Computed values

We ran r2SCAN+rVV10 on a surface Hf atom (bonded to 6 O, and to N of the adsorbate; 1.1 Å below the adsorbate-free surface's top heavy atom) beside intact adsorbed NH3 on clean monoclinic HfO<sub>2</sub>(-111) slab (surface coverage 0.76 nm⁻²) and found that its minimum bond distance r<sub>min</sub>(Hf–O) is 2.08 angstrom, its Hf-O bond length (max) is 2.30 angstrom and its d(Hf–N_ads) is 2.34 angstrom.